compound; space group; system; method; result
ZnAlNO; Pca21; (100) surface, 11.0 Å film; DFT-HSE06; "nearest-neighbor distance averaged over all atoms 1.828 Å; height difference between the highest and lowest nuclei in the film 9.317 Å; min. internuclear distance 1.747 Å"
Mg5SrP4; No. 164; (11-20) face, 4.2 Å thick film; DFT-HSE06; "nearest-neighbor distance averaged over all atoms 2.552 Å; height difference between the highest and lowest nuclei in the film 2.218 Å; min. internuclear distance 2.474 Å"
CaAuP; P63/mmc; (11-20) surface, 8.5 Å film; DFT-r2SCAN; "nearest-neighbor distance averaged over all atoms 2.568 Å; height difference between the highest and lowest nuclei in the film 6.766 Å; min. internuclear distance 2.361 Å"
Al8Au; No. 139; (001) face, 8.0 Å thick film; DFT-r2SCAN; "nearest-neighbor distance averaged over all atoms 2.762 Å; height difference between the highest and lowest nuclei in the film 6.179 Å; min. internuclear distance 2.682 Å"
CuCo; No. 166; (0001) face, 16.4 Å thick film; DFT-r2SCAN; "nearest-neighbor distance averaged over all atoms 2.450 Å; height difference between the highest and lowest nuclei in the film 14.35 Å; min. internuclear distance 2.410 Å"
SnZn5Sc6; No. 65; (010) face, 21.3 Å thick film; DFT-r2SCAN; "nearest-neighbor distance averaged over all atoms 2.863 Å; height difference between the highest and lowest nuclei in the film 19.26 Å; min. internuclear distance 2.833 Å"
AlSiTe; No. 166; 2D slab, 2-layer stack; r2SCAN+rVV10; "nearest-neighbor distance averaged over all atoms 2.498 Å; thickness t measured between outermost atomic centres 19.97 Å; average spacing between neighboring layers 11.79 Å"
PdSc3Ge3; No. 12; (001) face, 12.3 Å thick film; DFT-r2SCAN; "nearest-neighbor distance averaged over all atoms 2.632 Å; height difference between the highest and lowest nuclei in the film 10.72 Å; min. internuclear distance 2.451 Å"
ordered Cs0.2Rb0.8Br; No. 71; (100) face, 9.8 Å thick film; DFT-HSE06; "nearest-neighbor distance averaged over all atoms 3.384 Å; height difference between the highest and lowest nuclei in the film 7.467 Å; min. internuclear distance 3.331 Å"
W3V3Ge2; No. 155; (10-10) face, 7.9 Å thick film; DFT-r2SCAN; "nearest-neighbor distance averaged over all atoms 2.468 Å; height difference between the highest and lowest nuclei in the film 6.381 Å; min. internuclear distance 2.399 Å"
SnCu2Te3; No. 44; (010) face, 6.4 Å thick film; DFT-r2SCAN; "nearest-neighbor distance averaged over all atoms 2.558 Å; height difference between the highest and lowest nuclei in the film 4.820 Å; min. internuclear distance 2.517 Å"
Fe10Si; C2/m; (100) surface, 9.9 Å film; DFT-r2SCAN; "nearest-neighbor distance averaged over all atoms 2.415 Å; height difference between the highest and lowest nuclei in the film 9.650 Å; min. internuclear distance 2.341 Å"